Simulation summary

NaAs4N3O6 in P6/mmm
functional: HSE06+D3(BJ)
electron effective mass m*: 0.40 mₑ

AuCu in Pm-3m, #221, -1.2% biaxial strain in the (001) plane
functional: SG4
remark: doubtful: the k-mesh, or the interpolation on it, may be too coarse
strain energy E_s: -1.407 meV per atom

CuSn2Sb3 in Cm, #8, -0.5% biaxial strain in the (001) plane
functional: r2SCAN meta-GGA
length of lattice vector a: 7.697 Å
b lattice parameter: 13.35 Å
length of lattice vector c: 7.763 Å
calculated density: 5.878 g/cm³
mean NN distance: 2.664 Å
shortest Cu nearest-neighbour distance: 2.522 Å

Ir4Cd3Si in I4/mmm, #139
functional: HSE06 hybrid DFT
mean atomic volume: 15.5 Å³ per atom

SrIrPd in Imma, on the lattice of SrIrNi
functional: DFT-LDA
density of electronic states g(E) within roughly 0.2 eV on either side of the Fermi level: 0.582 states/eV per atom

Hf4GaS8 in F-43m, #216, on the lattice of Ti4GaS8
functional: r2SCAN meta-GGA
Poisson's ratio from the Hill-averaged bulk and shear moduli: 0.352
polycrystalline longitudinal sound velocity: 4.811 km s⁻¹
transverse sound velocity v_t of the polycrystalline aggregate: 2.300 km s⁻¹
θ_D^el: 288.2 K

LaYCo2CSi2 in Cm, #8
functional: HSE06 hybrid DFT
density of electronic states g(E) within roughly 0.2 eV on either side of the Fermi level: 0.422 states/eV per atom

TiFeSb in P63mc, #186
functional: SCAN+rVV10
remark: doubtful
E_f: -0.35 eV atom⁻¹

Au4InSn2Sb in I4/mmm, #139
functional: DFT (PBEsol)
min. optical phonon freq. at Γ (imag. as negative): 21.13 cm^-1

BiF3 in P63/mmc, #194, at 10 GPa
functional: r2SCAN meta-GGA
photon energy at which the absorption coefficient reaches 10 μm⁻¹: 6.158 eV
589 nm reflectivity: 10.14 %
n at 589 nm: 1.935
absorption index k at 589 nm: 0.000
absorption index k at 193 nm: 0.783
measured: BiF3 (cubic, Fm-3m) at ambient pressure: refractive index 1.74 (at 589 nm)

Sr2Fe4GeP3 in Amm2, #38
functional: vdW-DF3-opt2
mean atomic volume: 16.1 Å³ per atom

Fr2TiH6 in P-3m1, #164
functional: DFT (PBEsol)
θ_D^el: 166.5 K

IrBi2 in C2/m
functional: DFT (PBEsol)
compression modulus: 52 GPa

La2NP in P4/nmm, #129, at 2 GPa
functional: TM
mean atomic volume: 23.1 Å³ per atom

Rh2Ga2Sn in P-3m1, #164
functional: PET-OMAD-S (machine-learned potential)
remark: without LO-TO splitting
ω_max(Γ): 233 cm^-1

AgCuS6 in C2/m, #12
functional: r2SCAN+rVV10
length of lattice vector a: 14.13 Å
b lattice parameter: 3.585 Å
length of lattice vector c: 6.656 Å
calculated density: 3.613 g/cm³
mean NN distance: 2.118 Å
lattice parameter β (conventional cell): 97.19 deg